Simulation summary

a freestanding (101)-oriented Hf0.5Zr0.5O2 thin film 8 cation layers thick, cut from the ferroelectric orthorhombic Pca2_1 phase (polar axis: c, ordering: alternate Hf and Zr planes, adsorbate loading per face: 1 HCl per 37 Å²) was studied in LDA on r2SCAN+rVV10 geometries (remark: not checked against measurements; it may have no barrier to the lower form; sensitive to the arrangement of H; only metastable), where its E_vac(P+ face) − E_vac(P− face) equals -1.74 eV.